Simulation summary

Task: estimate the HSEsol result for Cs2F6HgMg in No. 166.
Answer: volume 17.4 A^3/atom

Task: estimate the r²SCAN result for KLaO3Pd in No. 12.
Answer: calculated VBM–CBM gap 0.68 eV

Q: What does r²SCAN give for Al2CuOs in No. 67?
A: The net magnetization is 0.00 μ_B/atom.

Task: estimate the PBE result for L21 Fe2SiV (spin-paired calculation).
Answer: heat of formation -0.46 eV atom⁻¹